At the GGA-PBEsol level, an As-on-Ge substitution in CaYPd5Ge2 [P4/mmm] (1 in 8) shows an electronic DOS in a window of about ±0.4 eV centered on the Fermi energy of 0.457 states/eV per atom.
According to HSEsol, a La-on-Sr substitution (13-fold site) in BaSr3Zn2 [P4mm] (1 in 12) has an electronic DOS in a window of about ±0.4 eV centered on the Fermi energy of 0.745 states/eV per atom.
At the PBEsol+D3(BJ) level, CsRbAg2Br6 [I-4m2] shows an electronic DOS in a window of about ±0.4 eV centered on the Fermi energy of 0.264 states/eV per atom.
At the HSE03+SOC level, a Hf-on-Zr substitution in ZrNb2CN2 [P-3m1] (1 in 4) shows an electronic DOS in a window of about ±0.4 eV centered on the Fermi energy of 0.320 states/eV per atom.
At the BLYP level, Mn substituting for Al (site 1 of 2) in D022 VAl3 [I4/mmm] (3.7% Mn) shows an electronic DOS in a window of about ±0.4 eV centered on the Fermi energy of 0.392 states/eV per atom, an electron spin polarization in an energy window around EF of 5.06 %, a total magnetic moment per cell of 4.103 μ_B and a max. atomic spin moment ms of 3.196 μ_B.
At the DFT-LDA level, MoCuAl2 [P4/mmm] shows an electronic DOS in a window of about ±0.4 eV centered on the Fermi energy of 0.570 states/eV per atom and a max. atomic spin moment ms of 0.000 μ_B.
At the vdW-DF-C09 level, a neutral Sn vacancy (5-fold site) in La2Ir4AlSn3 [P-4m2] (30-atom cell) shows an electronic DOS in a window of about ±0.4 eV centered on the Fermi energy of 0.708 states/eV per atom.
At the WC level, a neutral H interstitial defect in Ag4Al3 [R3] (28-atom cell) shows an electronic DOS in a window of about ±0.4 eV centered on the Fermi energy of 0.302 states/eV per atom.